| Crystal | Space group | Case | Method | Remark | Result |
|---|---|---|---|---|---|
| CoAgAl | P3m1, no. 156 | - | HSE06 | - | calculated bandgap 0.00 eV |
| Na5HCl4 | I4/mmm, no. 139 | - | PBEsol | - | elastic stiffness c13 11.01 GPa; elastic stiffness c33 52.44 GPa; elastic stiffness c44 12.51 GPa; Poisson's ratio from the Hill-averaged bulk and shear moduli 0.245; longitudinal sound speed in the polycrystalline material 4.724 km/s; isotropic aggregate VS 2.747 km/s |
| SrCaSi4O10 | P1, no. 1 | - | AK13 | - | calculated direct gap Eg,dir 6.645 eV |
| W3GaC2 | P63/mmc | - | LDA | - | average DOS within approximately ±0.4 eV of the Fermi level 0.602 states/eV per atom |
| Ag7Cu | Fmmm, no. 69 | - | PET-OMat-S (machine-learned potential) | without LO-TO splitting | ω_max(Γ) 167 cm^-1 |
| Ge4SeTe3 | Pm, no. 6 | uniaxial strain ∥ [100]: -1.6% | rev-vdW-DF2 | - | hole eff. mass (directional harmonic avg.) 0.127 m_e; strain energy 0.946 meV/atom; uniaxial tensile stress (negative in compression) -0.691 GPa |
| MoCr4In | F-43m, no. 216 | - | LDA | - | average DOS within approximately ±0.2 eV of the Fermi level 0.727 states/eV per atom |
| normal spinel magnesium aluminate | - | uniaxial strain ∥ [111]: +1.5% | HSE06 | - | calculated bandgap 7.05 eV |
| Nb3TaTi4 | P4/mmm, no. 123 | - | MACE-MPA-0 (machine-learned potential) | doubtful: it relaxed to a cell whose proportions differ from the given one's by over 8% | elastic stiffness c44 17.24 GPa; Poisson's ratio from the Hill-averaged bulk and shear moduli 0.428 |
| TaNi7 | C2/m, no. 12 | FM state | r2SCAN | - | ΔEf -0.13 eV/atom |
| BiAsOS2 | P4/nmm | - | BEEF-vdW | - | volume per atom 20.0 Å^3/atom |
| In5Ga3As8 | C2/m, no. 12 | - | HSE06 | - | ΔEf -0.05 eV/atom |
| HgCdS2 | R3m, no. 160 | - | PBEsol+D3(BJ) | - | volume per atom 24.4 Å^3/atom |
| Be2Sn2P3As | C2, no. 5 | - | PET-OMAD-S (machine-learned potential) | - | ΔEf -0.21 eV/atom |
| RbKC2 | Cc, no. 9 | - | HSEsol | doubtful: it includes the strain energy of another functional's geometry | total-energy difference E − E(ordered Pmmn) 21.30 meV/atom |
| TaNbSn4 | I422, no. 97 | +4.5% equibiaxial strain in (110), other strain components zero | r2SCAN | - | average DOS within approximately ±0.2 eV of the Fermi level 0.600 states/eV per atom; strain energy 64.31 meV/atom; average in-plane stress (σxx + σyy)/2 (tensile > 0) 8.641 GPa |
| TaMo8 | I4/mmm, no. 139 | pressurized to 3 GPa | EAM (force field) | - | volume per atom 15.7 Å^3/atom |
| orthorhombic dimolybdenum carbide | - | (100) biaxial strain, ε = +0.5% | HISS | - | volume per atom 12.1 Å^3/atom |
| CrCoPt2 | P4/mmm | +4.5% biaxial strain in the (001) plane | r2SCAN+SOC | - | average DOS within approximately ±0.2 eV of the Fermi level 1.202 states/eV per atom; largest on-site spin moment 3.089 μ_B; maximum absolute site-resolved orbital moment m_orb 0.069 μ_B |
| Sc3Ga | Pm-3m, no. 221 | - | PBEsol | - | compression modulus 69 GPa |
| Ba2LaTaO6 | P21/c | +6.75% shear strain between [001] and [010] | r2SCAN | - | average nearest-neighbor distance 2.180 angstrom; d_min(Ta–first shell) 1.991 angstrom; longest Ta–neighbour distance in the first coordination sphere 2.025 angstrom |
| Ba2YAuO6 | P4/mmm, no. 123 | ordered P4/mmm structure with 33% unlike-atom pairs | HISS | doubtful: it includes the strain energy of another functional's geometry | total-energy difference E − E(ordered Fm-3m) 287.5 meV/atom |
| La2CdPtO6 | R-3, no. 148 | - | B3LYP | - | calculated direct gap Eg,dir 3.813 eV |
| C4H6I2N2Zn | Cmcm, no. 63 | pressurized to 1 GPa | r2SCAN+D3(BJ) | - | lowest ω_opt(Γ) (< 0 if imaginary) -195.1 cm^-1 |